amorphous ternary oxide containing indium and zinc in a mole ratio of 5 to 1, O atom (neighbours Zn at 1.91 Å (which has 4 O), In at 2.11 Å (6 O), In at 2.15 Å (6 O)), quenched configuration 5, free of defects, after an energy-lowering rearrangement, broadening width 1 eV, measured ZnO peak used as the energy calibration standard by r²SCAN with a full core hole (remark: not checked against measurements; a learned potential made the glass) -> peak cross-section of the O K-edge absorption (1st of 3 peaks) 0.96 Mb, peak cross-section of the O K-edge absorption (2nd of 3 peaks) 0.91 Mb, peak cross-section of the O K-edge absorption (3rd of 3 peaks) 0.34 Mb
Si-site Sn near the boundary between SiO2 and polar-face 4H-SiC, 1.2 Å into the amorphous SiO2 from interface 2, the C face, (000-1), of 4H-SiC against SiO2, at a site bonded to 1 C + 3 O by r2SCAN meta-GGA (remark: one site in one model; includes a wider rearrangement of the stack; its depth differs with its charge; the same calculation in HSE06 missed its lab check) -> effective correlation energy U (charge -1) 0.71 eV
GaP, interstitial Mn atom by r²SCAN with HSE06 band edges (remark: a lower state may be missing) -> zero phonon line (electron capture at charge +2) 1.18 eV, relaxation energy (electron capture at charge +2) 0.14 eV, mean phonon energy (electron capture at charge +2) 28 meV, lower bound on the Huang Rhys factor (electron capture at charge +2) 5.1, classical barrier to nonradiative capture (electron capture at charge +2) 1.87 eV, emission width at 300 K (electron capture at charge +2) 0.21 eV
a-In–Ga–Zn–O with cation ratio In:Ga:Zn = 1:1:2, O atom (bonded to 2 In, 1 Ga and 1 Zn; 2.99 Å from the defect) at an O vacancy holding one H (charge -1; as H on metal; the missing O was bonded to 1 In, 1 Ga and 2 Zn; nearest metals In at 2.0 Å, Zn at 2.0 Å, Zn at 2.1 Å, Ga at 2.2 Å and Zn at 3.4 Å) by LAK on r²SCAN geometries (remark: such values missed their lab check; a learned potential made the glass; metals trap two of the electrons, and in HSE06 such forms are almost never as stable as charge +1) -> quadrupole coupling C_Q of ¹⁷O -1.91 MHz
the gas-phase protolysis Ir(CH2CHCHCH2)Cp + N2H4 → Ir(CH2CHCHCH2)(NH2NH) + CpH by PBE0-D3(BJ)//ωB97X-D3(BJ) (remark: the same calculation in ωB97M-V missed its lab check on transition metals' reaction enthalpies) -> reaction enthalpy at 298 K 151.2 kJ/mol
pristine (110) surface of rutile GeO2, ordered monolayer of the amine C8H19N (R-NH2 → RNH2*, R = octyl), 2.8 molecules/nm², 1 per cell by rev-vdW-DF2 (remark: not checked against measurements; sensitive to the slab's thickness) -> reaction energy per molecule (from the uncoated surface and the gas, negative if favourable) -2.41 eV, reaction energy per area (from the uncoated surface and the gas, negative if favourable) -6.7 eV/nm²
OH-terminated m-HfO2(001) (7.6 bridging OH nm⁻²), N atom (bonded to 2 C and Hf; one of 2 alike) of intact adsorbed Hf(NMe2)4, at a coverage of 0.95/nm² by PBEsol ΔSCF on r²SCAN+rVV10 geometries (remark: its lab check passed, but had no case like this; at best metastable, as a reacted form is lower) -> core-level N 1s binding energy (from the vacuum level of the adsorbate-free surface, calibrated to one measured line) 402.82 eV
Li-Hf codoped zincblende AlN with 2.08% and 4.17% of the cations replaced, respectively, fully relaxed, single Al45Hf2LiN48 SQS by r²SCAN+rVV10 -> effective coordination number of Al 4.0, mean bond length of Al 1.892 Å, effective coordination number of Li 4.0, mean bond length of Li 2.041 Å, effective coordination number of Hf 4.0, mean bond length of Hf 2.025 Å
an extra Bi atom in amorphous W64B20N16, relaxed from the largest voids, mean over sites by r2SCAN meta-GGA (remark: not checked against measurements; a learned potential made the glass) -> solution energy (against bulk Bi) 3.04 eV
gaseous SeI4, name: selenium tetraiodide by G0W0@ωB97X-D3(BJ)//ωB97X-D3(BJ) -> binding energy of occupied level 7 (counted from the highest, with levels of like energy grouped) 13.5 eV, binding energy of occupied level 8 (counted from the highest, with levels of like energy grouped) 13.8 eV, binding energy of occupied level 9 (counted from the highest, with levels of like energy grouped) 14.3 eV, binding energy of occupied level 10 (counted from the highest, with levels of like energy grouped) 19.6 eV
polar Pca2₁ phase of ZrO2 with 6.25 cat.% La and 6.25 cat.% Ta, Zr28La2Ta2O64 SQS (one configuration), (001) film strained biaxially by -2%, collective polarization reversal with role reversal of polar and spacer layers by DFT (PBEsol) (remark: the same calculation in r2SCAN+rVV10 missed its lab check; real films switch at far lower fields) -> intrinsic coercive field from the path's steepest slope (forward) 7.8 MV/cm, intrinsic coercive field from the path's steepest slope (backward) 8.6 MV/cm
Si(110) surface with each topmost Si atom bonded to one H atom, etch step (*Si)(*SiH)2SiCl + HF(g) → (*Si)(*SiH)SiClF + *SiH2 (HF breaking the Si-Si chain bond), 1.25 nm² supercell by transition-state theory on r²SCAN+rVV10 (remark: this method missed its lab check on barriers) -> log10 of the rate of crossing the barrier in s⁻¹ (from the gas at 1 Torr, per free site, 25 °C) -27.5, log10 of the rate of crossing the barrier in s⁻¹ (from the gas at 1 Torr, per free site, 250 °C) -14.5, log10 of the rate of crossing the barrier in s⁻¹ (from the gas at 1 Torr, per free site, 600 °C) -7.4, log10 of the rate constant of crossing the barrier in s⁻¹ (from the adsorbed state, 25 °C) -21.9, log10 of the rate constant of crossing the barrier in s⁻¹ (from the adsorbed state, 250 °C) -7.5
W at the Σ3(111)[1-10] coherent twin boundary in fcc Rh, substitutional (Rh replaced), solute loading 1.33 atoms per nm² by LAK + Landauer transport (remark: the same calculation in r2SCAN missed its lab check on pure metals' clean boundaries; may not be converged) -> specific resistance added to the clean boundary's 0.0645 fΩ m², specific resistance 0.132 fΩ m², mean electron reflection probability 22.8 %, Landauer conductance per area 1.729 ×10¹⁵ S/m²
monoclinic ZrO2 in P21/c, Pb atom occupying a Zr lattice site, total magnetic moment 1 μB for q = -1 and 0 μB for q = -2 by HSE06 hybrid DFT (remark: one charge is never the lowest (negative U); the host also self-traps holes; such values missed their lab check) -> emission width at 0 K (hole capture at charge -2) 0.54 eV
CHC* → CH* + C* on θ-CuAl2(101) (Al/Cu termination) by optB88-vdW//rev-vdW-DF2 (remark: not checked against measurements; the surface itself rearranges) -> reaction energy (each species adsorbed separately) 0.33 eV
second transition state in the aqueous cleavage of the Si-Br bond of Si(SiH3)3-Br (a cluster model of silicon after a halogen's etch) by acid hydrolysis with H3O⁺, 4 further explicit waters, etchant at 1 mol/L, associative path; at this point: Si-Br breaks and H transfer by B3LYP-D4/C-PCM -> Si-Br distance (bond to the leaving group) 3.025 Å, magnitude of the imaginary frequency 442 cm-1